Simulation summary

cobalt diarsenide (space group Pnnm, orthorhombic), +1% uniaxial strain along [100]; DFT-PBEsol; density of states within about 0.2 eV of the Fermi level: 0.351 states/eV per atom
GeSi3 (space group Cm), -2% biaxial strain in the (001) plane; DFT-PBEsol; energy relative to the unstrained cell: 11.24 meV/atom; mean in-plane stress, positive in tension: -4.413 GPa
zinc(II) sulfide (space group P63/mmc, hexagonal); DFT-PBE; density: 4.809 g/cm³; mean distance to the nearest neighbour: 2.562 Å; lattice constant a: 3.625 Å; lattice constant c: 5.914 Å; shortest distance from Zn to another atom: 2.562 Å [expt.: ZnS (phase not stated): density = 4.079 g/cm³ (300 K)]
alpha-LiFeO2-type lithium indium oxide, at 20 GPa; DFT (LDA) (remark: doubtful); hole mass (harmonic mean over directions): 0.691 m_e
Pd3Pt2NiGe3 (space group Pm, monoclinic); DFT-PBEsol; energy of formation: -0.49 eV per atom
InAlB2N4 (space group P3m1, trigonal); GW (G0W0@PBE); theoretical smallest direct gap: 1.828 eV
Ir2ZnSi2 (space group P-3m1, trigonal), +1.5% biaxial strain in the (0001) plane; DFT-PBE; volume: 15.1 Å³ per atom
Pt3Cu2Hg3 (space group P4mm); PW91; density of states within about 0.2 eV of the Fermi level: 0.350 states/eV per atom